## one V atom on free-standing monolayer 1H-WSe2 with two neighbouring empty Se columns, at the transition state for passing through
r2SCAN+rVV10 results
deformation energy of the sheet: 2.05 eV

## one boron atom on suspended monolayer 1H-WS$_2$ with a single top-side sulfur vacancy, permeation TS
r2SCAN+rVV10 results
remark: bonds of the sheet break open
deformation energy of the sheet: 3.04 eV
net spin moment: 1 μB

## one sulfur atom on suspended monolayer 1H-WSe$_2$ with a single top-side selenium vacancy, permeation TS
r2SCAN+rVV10 results
remark: bonds of the sheet break open
deformation energy of the sheet: 4.00 eV
net spin moment: 0.00 μB

## lone Sr adatom on a suspended 1H-MoS$_2$ sheet, one layer thick, where the three S columns around one ring are vacant, at the top of the penetration barrier
r2SCAN+rVV10 results
deformation energy of the sheet: 3.50 eV